We ran DD-PBE0 on HSE06 geometries on a B-on-N antisite in c-BN (q = +1, S = 1/2, approximate Cs symmetry) (remark: the ground state is unsure) and found that its total boron spin population is 0.73 electrons and its total nitrogen spin population is 0.27 electrons.